DFT results

## SrSiN2 (No. 122), on the lattice of SrGeN2
HSE06 hybrid DFT results
mean distance to the nearest neighbour: 2.027 Å
mean distance from the Si site to its 4 nearest neighbours: 1.791 Å

## In2Al2As3Sb (R3m), +3% uniaxial strain along [1-100], other dimensions held
r2SCAN meta-GGA results
mean distance to the nearest neighbour: 2.561 Å
shortest distance from As to its first shell of neighbours: 2.460 Å
longest distance from As to its first shell of neighbours: 2.658 Å

## Cd4PbS4Se (No. 160), on the lattice of Cd4HgS4Se
HSE06 hybrid DFT results
mean distance to the nearest neighbour: 2.542 Å
mean distance from the Pb site to its 4 nearest neighbours: 2.774 Å

## zinc-blende AlAs (F-43m), +1.5% biaxial strain in the (001) plane, other dimensions held
r2SCAN meta-GGA results
mean distance to the nearest neighbour: 2.483 Å
shortest distance from As to its first shell of neighbours: 2.483 Å
longest distance from As to its first shell of neighbours: 2.483 Å

## ordered GaP0.8As0.2 (No. 119), on the lattice of Al5P4As
r2SCAN meta-GGA results
mean distance to the nearest neighbour: 2.381 Å
mean distance from the Ga site to its 4 nearest neighbours: 2.387 Å

## ScTi3N4 (No. 221), on the lattice of ScHf3N4
DFT (PBEsol) results
mean distance to the nearest neighbour: 2.244 Å
mean distance from the Ti site to its 6 nearest neighbours: 2.244 Å

## Sr2MgSb2 (No. 36), -2.4% uniaxial strain along [001], other dimensions held
HSE06 hybrid DFT results
mean distance to the nearest neighbour: 3.038 Å
shortest distance from Sb to its first shell of neighbours: 2.831 Å
longest distance from Sb to its first shell of neighbours: 3.446 Å

## WCu5Al4 (No. 123), on the lattice of WRu5Al4
r2SCAN meta-GGA results
mean distance to the nearest neighbour: 2.572 Å
mean distance from the Cu site to its 8 nearest neighbours: 2.606 Å

## MoPt2 (Immm), -1.5% uniaxial strain along [100], other dimensions held
r2SCAN meta-GGA results
mean distance to the nearest neighbour: 2.715 Å
shortest distance from Mo to its first shell of neighbours: 2.718 Å
longest distance from Mo to its first shell of neighbours: 2.796 Å

## TiSn3S6Te2 (No. 156), -4.5% uniaxial strain along [11-20], other dimensions held
r2SCAN+D3(BJ) results
mean distance to the nearest neighbour: 2.564 Å
shortest distance from Te to its first shell of neighbours: 2.782 Å
longest distance from Te to its first shell of neighbours: 2.883 Å

## hexagonal Gd2O3 (P-3m1), +1.12% shear strain between [1-100] and [0001]
DFT (PBEsol) results
mean distance to the nearest neighbour: 2.295 Å
shortest distance from Gd to its first shell of neighbours: 2.227 Å
longest distance from Gd to its first shell of neighbours: 2.600 Å

## GaBNAs (No. 187), -3% biaxial strain in the (0001) plane, other dimensions held
HSE06+D3 results
mean distance to the nearest neighbour: 1.830 Å
shortest distance from B to its first shell of neighbours: 1.830 Å
longest distance from B to its first shell of neighbours: 1.830 Å

## B1 BaO, +1% biaxial strain in the (110) plane, other dimensions held
HSE06 hybrid DFT results
mean distance to the nearest neighbour: 2.778 Å
shortest distance from O to its first shell of neighbours: 2.778 Å
longest distance from O to its first shell of neighbours: 2.792 Å

## SnSO (No. 18), on the lattice of PbSO
r2SCAN+rVV10 results
mean distance to the nearest neighbour: 2.065 Å
mean distance from the Sn site to its first shell of neighbours: 2.153 Å

## NiSe2 (No. 164), +2.4% biaxial strain in the (0001) plane, other dimensions held
r2SCAN+D3(BJ) results
mean distance to the nearest neighbour: 2.409 Å
shortest distance from Ni to its first shell of neighbours: 2.409 Å
longest distance from Ni to its first shell of neighbours: 2.409 Å

## In2Ga5As7 (No. 160), on the lattice of In2Ga5P7
r2SCAN meta-GGA results
mean distance to the nearest neighbour: 2.387 Å
mean distance from the As site to its 4 nearest neighbours: 2.421 Å